Calculated properties

monoclinic hafnium dioxide, complex formed by a Si dopant on a Hf site and a Zr dopant on a Hf site (Si(Hf)–Zr(Hf)), charge +1, spin 1/2, about C1 symmetry, nucleus: Hf with 7 O at 2.05 to 2.23 Å, 2.18 Å from the atom with the most spin; PBEsol on HSE06 geometries; N↑ − N↓ in the atom's Voronoi cell -0.004 electrons
β-silicon nitride, complex formed by a Ge dopant on a Si site and a Mg dopant on a Si site (Ge(Si)–Mg(Si)), charge -1, spin 1/2, about Cs symmetry, nucleus: Si with 4 N at 1.65 to 1.77 Å, 3.48 Å from the atom with the most spin, mean of 2 alike; r2SCAN on HSE06 geometries; N↑ − N↓ in the atom's Voronoi cell 0.000 electrons
4H-silicon carbide, complex formed by a P dopant on a Si site and a F interstitial defect (P(Si)–F(i)), 4H polytype, charge +1, spin 1/2, on the quasi-cubic site of Si, about C1 symmetry, nucleus: Si with 4 C at 1.87 to 1.89 Å, 4.39 Å from the atom with the most spin; r2SCAN on HSE06 geometries (remark: this charge is never the stable one); N↑ − N↓ in the atom's Voronoi cell 0.015 electrons
quartz-type germanium oxide, complex formed by a N dopant on an O site and an Y dopant on a Ge site (N(O)–Y(Ge)), charge 0, spin 1, about C1 symmetry, nucleus: Y with 5 O at 2.04 to 2.84 Å and 1 N at 2.56 Å, part of the defect, 2.56 Å from the atom with the most spin; PBEsol on HSE06 geometries; N↑ − N↓ in the atom's Voronoi cell -0.005 electrons
monoclinic zirconium oxide, Hg dopant on a Zr site (Hg(Zr)), charge -1, spin 1/2, about C1 symmetry, nucleus: Hg with 6 O at 2.12 to 2.43 Å, part of the defect, 2.2 Å from the atom with the most spin; PBEsol on HSE06 geometries (remark: this charge is never the stable one); N↑ − N↓ in the atom's Voronoi cell 0.197 electrons
zinc-blende GaP (F-43m), O on P's site next to interstitial H, charge +1, spin 1/2, about Cs symmetry, nucleus: P with 4 Ga at 2.34 to 2.36 Å, 2.34 Å from the atom with the most spin; DD-PBE0 on HSE06 geometries (remark: this charge is never the stable one); N↑ − N↓ in the atom's Voronoi cell 0.043 electrons
silicon, complex formed by a substitutional Au atom and a Fe interstitial defect (Au(Si)–Fe(i)), charge -1, spin 2, about Cs symmetry, nucleus: Si with 3 Si at 2.33 to 2.34 Å, 1 Au at 2.41 Å and 1 Fe at 2.88 Å, 2.88 Å from the atom with the most spin; PBEsol on HSE06 geometries (remark: the ground state is unsure; another electronic state than HSE06's; not a gapped ground state in this method); N↑ − N↓ in the atom's Voronoi cell 0.077 electrons
HZO (Pc), complex formed by a La dopant on a Hf site and a La dopant on a Zr site (La(Hf)–La(Zr)), polar orthorhombic phase, Hf and Zr in alternate (001) planes, charge -1, spin 1/2, about C1 symmetry, nucleus: La with 8 O at 2.22 to 3.00 Å, part of the defect, 6.36 Å from the atom with the most spin; HSE06 (remark: this charge is never the stable one; the defect's images may have set the spin's place); N↑ − N↓ in the atom's Voronoi cell 0.000 electrons
wurtzite AlN (P63mc), B on Al's site next to C on N's site, charge +2, spin 1/2, about Cs symmetry, nucleus: Al with 4 N at 1.88 to 1.93 Å, 4.97 Å from the atom with the most spin, mean of 2 alike; PBEsol on HSE06 geometries; N↑ − N↓ in the atom's Voronoi cell 0.003 electrons
germanium, P–vacancy pair (P(Ge)–V(Ge)), at the measured lattice, charge -2, spin 1/2, about Cs symmetry, nucleus: Ge with 4 Ge at 2.46 to 2.51 Å, 4.43 Å from the atom with the most spin, mean of 2 alike; PBEsol on HSE06 geometries (remark: probably depends on the cell's size; sensitive to the k-mesh); N↑ − N↓ in the atom's Voronoi cell 0.014 electrons
indium(III) phosphide, complex formed by a C dopant on a P site and a Cd dopant on an In site (C(P)–Cd(In)), charge -1, spin 1/2, about C3v symmetry, nucleus: In with 4 P at 2.55 to 2.56 Å, 4.68 Å from the atom with the most spin, mean of 3 alike; DD-PBE0 on HSE06 geometries; N↑ − N↓ in the atom's Voronoi cell -0.001 electrons
gallium(III) arsenide, complex formed by a Se dopant on an As site and a H interstitial defect (Se(As)–H(i)), charge +1, spin 1/2, about C3v symmetry, nucleus: Ga with 1 H at 1.69 Å and 3 As at 2.42 Å, 3.45 Å from the atom with the most spin; r2SCAN on HSE06 geometries (remark: this charge is never the stable one); N↑ − N↓ in the atom's Voronoi cell 0.123 electrons
zinc-blende SiGe (F-43m), complex formed by a B dopant on a Ge site and a F interstitial defect (B(Ge)–F(i)), an ordered alloy, charge -1, spin 1/2, about Cs symmetry, nucleus: Si with 4 Ge at 2.38 to 2.40 Å, 5.54 Å from the atom with the most spin, mean of 2 alike; HSE06 (remark: this charge is never the stable one; probably depends on the cell's size); N↑ − N↓ in the atom's Voronoi cell 0.021 electrons; spin-up minus spin-down s occupation in the atom's PAW sphere 0.003 electrons; site-projected net spin of p character (PAW sphere) 0.007 electrons
rutile titania, Fe dopant on a Ti site (Fe(Ti)), charge -1, spin 5/2, about D2h symmetry, nucleus: Ti with 6 O at 1.90 to 2.05 Å, 3.51 Å from the atom with the most spin, mean of 4 alike; HSE06; N↑ − N↓ in the atom's Voronoi cell 0.011 electrons; spin-up minus spin-down s occupation in the atom's PAW sphere 0.001 electrons; site-projected net spin of p character (PAW sphere) 0.001 electrons; d contribution to the site's PAW-sphere spin magnetisation 0.011 electrons
HfSiO4 (I41/amd), La on Hf's site next to Ti on Hf's site, charge +1, spin 1, about C1 symmetry, nucleus: Hf with 8 O at 2.04 to 2.29 Å, 8.56 Å from the atom with the most spin; HSE06; N↑ − N↓ in the atom's Voronoi cell -0.013 electrons; spin-up minus spin-down s occupation in the atom's PAW sphere -0.001 electrons; site-projected net spin of p character (PAW sphere) -0.001 electrons; d contribution to the site's PAW-sphere spin magnetisation -0.013 electrons
rutile stannic oxide, complex formed by a N dopant on an O site and a N dopant on an O site (N(O)–N(O)), charge 0, spin 1, about C2h symmetry, nucleus: Sn with 5 O at 2.04 to 2.08 Å and 1 N at 2.11 Å, 2.11 Å from the atom with the most spin, mean of 4 alike; PBEsol on HSE06 geometries; N↑ − N↓ in the atom's Voronoi cell -0.005 electrons